[r²SCAN] EuAs2O6 in P-31m: ε2^inter(0.5 eV) = 4.9, ε2^inter(0.75 eV) = 2.4, ε2^inter(1 eV) = 3.4, ε2^inter(1.25 eV) = 1.9, ε2^inter(1.5 eV) = 0.88, ε2^inter(2 eV) = 0.19
[r²SCAN] CoNiZn2 in I4/mmm: ε2^inter(0.5 eV) = 48, ε2^inter(0.75 eV) = 45, ε2^inter(1 eV) = 47, ε2^inter(1.25 eV) = 47, ε2^inter(1.5 eV) = 32, ε2^inter(2 eV) = 18
[r²SCAN] Pt12AgGa3 in P4/mmm: ε2^inter(3 eV) = 15, ε2^inter(5 eV) = 5.9
[r²SCAN] Sc2RhGe2 in C2/m: ε2^inter(3 eV) = 13, ε2^inter(5 eV) = 10
[r²SCAN] Mg2Au3Al2 in C2/m: ε2^inter(3 eV) = 10, ε2^inter(5 eV) = 3.7
[r²SCAN] RhAl5 in I4/mcm: ε2^inter(0.5 eV) = 31, ε2^inter(0.75 eV) = 32, ε2^inter(1 eV) = 36, ε2^inter(1.25 eV) = 33, ε2^inter(1.5 eV) = 30, ε2^inter(2 eV) = 29
[r²SCAN] Mg2Ag4ZnGa2 in C2/m: ε2^inter(3 eV) = 8.2, ε2^inter(5 eV) = 2.6
[r²SCAN] Y8CAs3S3 in R-3m: ε2^inter(0.5 eV) = 35, ε2^inter(0.75 eV) = 13, ε2^inter(1 eV) = 5.1, ε2^inter(1.25 eV) = 5.0, ε2^inter(1.5 eV) = 4.8, ε2^inter(2 eV) = 3.1
[r²SCAN] Ti2MoSn in P4/mmm: ε2^inter(3 eV) = 24, ε2^inter(5 eV) = 12
[r²SCAN] Mg2IrSi in P63/mmc: ε2^inter(3 eV) = 8.9, ε2^inter(5 eV) = 9.3
[r²SCAN] NaTl-type LiIn: ε2^inter(3 eV) = 25, ε2^inter(5 eV) = 2.4
[r²SCAN] Zr5PtZn4 in P4/mmm: ε2^inter(0.5 eV) = 46, ε2^inter(0.75 eV) = 46, ε2^inter(1 eV) = 35, ε2^inter(1.25 eV) = 28, ε2^inter(1.5 eV) = 27, ε2^inter(2 eV) = 24
[r²SCAN] Y2MgPt4Zn3 in P-4m2: ε2^inter(3 eV) = 8.9, ε2^inter(5 eV) = 5.5
[r²SCAN] SrNiZn11 in C2/m: ε2^inter(3 eV) = 14, ε2^inter(5 eV) = 4.6
[r²SCAN] Y6IrCu5 in Cmmm: ε2^inter(0.5 eV) = 76, ε2^inter(0.75 eV) = 37, ε2^inter(1 eV) = 22, ε2^inter(1.25 eV) = 14, ε2^inter(1.5 eV) = 9.1, ε2^inter(2 eV) = 7.9
[r²SCAN] Ag5AuSe4 in C2/m: ε2^inter(3 eV) = 8.9, ε2^inter(5 eV) = 7.1